First-principles data

compound  space group  system  functional  remark  result
Cr<sub>2</sub>VNb<sub>2</sub>N<sub>5</sub>  P-1, No. 2  ordered P-1 structure  r²SCAN  -  DOS near E<sub>F</sub> (about ±0.4 eV) 0.308 states/eV per atom; spin polarization around the Fermi energy 24.00 %; maximum atom-resolved spin moment 2.537 μ_B; energy relative to the C2/m ordering 12.51 meV/atom
Fe3In4  C2/m  at 4 GPa  r²SCAN  -  DOS near E<sub>F</sub> (about ±0.4 eV) 0.570 states/eV per atom; maximum atom-resolved spin moment 2.489 μ_B
Mn<sub>2</sub>CP<sub>2</sub>O<sub>2</sub>  C2/m, No. 12  -  mTASK  -  DOS near E<sub>F</sub> (about ±0.4 eV) 0.274 states/eV per atom; maximum atom-resolved spin moment 4.053 μ_B
Hf<sub>2</sub>TaCo<sub>9</sub>  R-3m, No. 166  (0001) plane strained biaxially by +2.25%  r²SCAN  -  DOS near E<sub>F</sub> (about ±0.4 eV) 1.406 states/eV per atom; strain energy 16.68 meV/atom; average in-plane stress (σ<sub>xx</sub> + σ<sub>yy</sub>)/2 (tensile > 0) 9.353 GPa
Sn<sub>5</sub>S<sub>6</sub>Te<sub>4</sub>  P3m1, No. 156  -  rev-vdW-DF2  -  DOS near E<sub>F</sub> (about ±0.4 eV) 0.415 states/eV per atom
selenium disulphide (SeS<sub>2</sub>)  Pa-3, No. 205  -  HSE06+D3(BJ)  -  DOS near E<sub>F</sub> (about ±0.4 eV) 0.182 states/eV per atom
Te<sub>3</sub>As<sub>4</sub>  R-3m, No. 166  uniaxially strained by +1.5% along [0001]  r2SCAN+D3(BJ)  doubtful: the k-mesh, or the interpolation on it, may be too coarse  DOS near E<sub>F</sub> (about ±0.4 eV) 0.198 states/eV per atom
Ag<sub>2</sub>V<sub>2</sub>TiSe<sub>6</sub>  P-31m, No. 162  -  r²SCAN  -  DOS near E<sub>F</sub> (about ±0.4 eV) 0.391 states/eV per atom; spin polarization around the Fermi energy 81.99 %; maximum atom-resolved spin moment 1.857 μ_B
V<sub>11</sub>Mo  Immm, No. 71  uniaxially strained by +0.75% along [010]  r2SCAN+SOC  -  DOS near E<sub>F</sub> (about ±0.4 eV) 1.483 states/eV per atom
BaPb<sub>3</sub>  R-3m, No. 166  (0001) plane strained biaxially by +0.8%  PBEsol  -  DOS near E<sub>F</sub> (about ±0.4 eV) 0.495 states/eV per atom; strain energy 0.779 meV/atom; average in-plane stress (σ<sub>xx</sub> + σ<sub>yy</sub>)/2 (tensile > 0) 0.521 GPa
Ta<sub>4</sub>CrW<sub>3</sub>N<sub>4</sub>  I4mm, No. 107  +3% biaxial strain in (001), no Poisson relaxation  LDA  -  DOS near E<sub>F</sub> (about ±0.4 eV) 0.338 states/eV per atom
Ni<sub>3</sub>Pd<sub>3</sub>AgBi  Amm2, No. 38  spin polarization neglected  PBEsol  -  DOS near E<sub>F</sub> (about ±0.4 eV) 1.221 states/eV per atom; E − E(FM start) 2.08 meV per Ni atom
Ag5Al6  Immm  on the lattice of Ir5Al6  LDA  -  DOS near E<sub>F</sub> (about ±0.4 eV) 0.250 states/eV per atom
Sr2CaMgCu4Sb4  C2/m  +1% biaxial strain in the (001) plane  PBEsol  -  DOS near E<sub>F</sub> (about ±0.4 eV) 0.119 states/eV per atom; strain energy 1.373 meV/atom; average in-plane stress (σ<sub>xx</sub> + σ<sub>yy</sub>)/2 (tensile > 0) 0.983 GPa
Hf<sub>3</sub>Ta<sub>2</sub>CrN<sub>6</sub>  P3m1, No. 156  -  SOGGA  -  DOS near E<sub>F</sub> (about ±0.4 eV) 0.350 states/eV per atom; spin polarization around the Fermi energy 20.37 %; maximum atom-resolved spin moment 2.000 μ_B
Mn2Ga2Si  P-3m1  spins ferromagnetic  LDA  -  DOS near E<sub>F</sub> (about ±0.4 eV) 0.752 states/eV per atom; spin polarization around the Fermi energy -0.02 %; maximum atom-resolved spin moment 1.588 μ_B
NbWCu2Al4  C222  C222-type ordering  SOGGA  -  DOS near E<sub>F</sub> (about ±0.4 eV) 0.592 states/eV per atom
CoIn2  Fddd  at 7.5 GPa  BLYP  -  DOS near E<sub>F</sub> (about ±0.4 eV) 0.864 states/eV per atom
Zr<sub>8</sub>Pt<sub>4</sub>Zn<sub>3</sub>Hg  Immm, No. 71  (001) plane strained biaxially by -1.5%  r²SCAN  -  DOS near E<sub>F</sub> (about ±0.4 eV) 0.949 states/eV per atom; strain energy 3.169 meV/atom; average in-plane stress (σ<sub>xx</sub> + σ<sub>yy</sub>)/2 (tensile > 0) -1.229 GPa
HfTiTe4  C2/m  -  r²SCAN  -  DOS near E<sub>F</sub> (about ±0.4 eV) 0.390 states/eV per atom
MnCr<sub>6</sub>Ga<sub>6</sub>  Immm, No. 71  -  r²SCAN  doubtful  DOS near E<sub>F</sub> (about ±0.4 eV) 0.578 states/eV per atom; spin polarization around the Fermi energy 15.82 %
Ag<sub>2</sub>BiF<sub>8</sub>  C2/m, No. 12  -  LDA  -  DOS near E<sub>F</sub> (about ±0.4 eV) 0.381 states/eV per atom
RuSn<sub>2</sub>  I4/mcm, No. 140  -  PBEsol  -  DOS near E<sub>F</sub> (about ±0.4 eV) 0.681 states/eV per atom; Voigt–Reuss–Hill shear modulus 69.35 GPa; Young's modulus (Voigt–Reuss–Hill average) 178.0 GPa; C11 235.3 GPa; C12 89.34 GPa; C13 89.52 GPa
TaSn<sub>2</sub>PtS<sub>8</sub>  P2/m, No. 10  (001) plane strained biaxially by +0.5%  LDA  doubtful: the average over energy may be far from the value at the Fermi level itself, and can even change the other way  DOS near E<sub>F</sub> (about ±0.4 eV) 0.237 states/eV per atom